Computed values

[DFT-r2SCAN] TaW (Imma), (001) surface, ending in W over Ta: half the trace of the surface stress tensor (tensile positive) = 3.5 N/m
[r²SCAN+rVV10] (10-11) BaCa2Te3 surface (#164), half a layer of Te termination above Ca, Te and Ba: half the trace of the surface stress tensor (tensile positive) = 0.1 N/m
[DFT-r2SCAN] Ti5AlSb2 (I4/mcm), (100) surface, ending in Ti over Sb: half the trace of the surface stress tensor (tensile positive) = 1.6 N/m
[DFT-r2SCAN] (101) HoPt2Si surface (#62), Ho termination above Ho and Pt2Si: half the trace of the surface stress tensor (tensile positive) = 0.7 N/m
[DFT-r2SCAN] (0001) CaIrO3 surface (#182), half a layer of O termination above CaIr: half the trace of the surface stress tensor (tensile positive) = 0.5 N/m
[DFT-r2SCAN] (021) Zr6GaC4 surface (#63), half a layer of Zr termination above ZrGa: half the trace of the surface stress tensor (tensile positive) = 1.6 N/m
[DFT-r2SCAN] (001) CuV3O8 surface (#2), half a layer of Cu termination above O: half the trace of the surface stress tensor (tensile positive) = -0.6 N/m
[r²SCAN+rVV10] (0121) BaSrZn3 surface (#63), Ba termination above Zn (out of Sr2Zn6), Ba, Sr2Zn5 (out of Sr2Zn6) and Ba: half the trace of the surface stress tensor (tensile positive) = 0.1 N/m
[DFT-r2SCAN] BiTiTaO6 (P-31c), (10-12) surface, ending in 2 O over 2 O and TiTa: half the trace of the surface stress tensor (tensile positive) = -0.2 N/m
[r²SCAN+rVV10] (10-2) Ge3SeS2 surface (#11), Ge termination above GeS: half the trace of the surface stress tensor (tensile positive) = 0.3 N/m
[DFT-r2SCAN] inverse Heusler Mn2RhGa (F-43m), (110) surface, ending in Mn2RhGa over Mn2RhGa: half the trace of the surface stress tensor (tensile positive) = 1.9 N/m
[r²SCAN+U] (100) beta-FeSO4 surface, O termination above S and 3 O: half the trace of the surface stress tensor (tensile positive) = 0.4 N/m
[DFT-r2SCAN] (111) alpha-TiCr2 surface, half a layer of Cr termination above Ti: half the trace of the surface stress tensor (tensile positive) = 1.8 N/m
[r²SCAN+rVV10] Bi3AsTe3 (P21/m), (001) surface, ending in Te over BiTe: half the trace of the surface stress tensor (tensile positive) = 0.0 N/m
[DFT-r2SCAN] (101) MnP-type RuP surface, P termination above P and Ru: half the trace of the surface stress tensor (tensile positive) = 4.5 N/m
[r²SCAN+rVV10] (001) Rb2Se5 surface (#19), Se termination above RbSe: half the trace of the surface stress tensor (tensile positive) = 0.1 N/m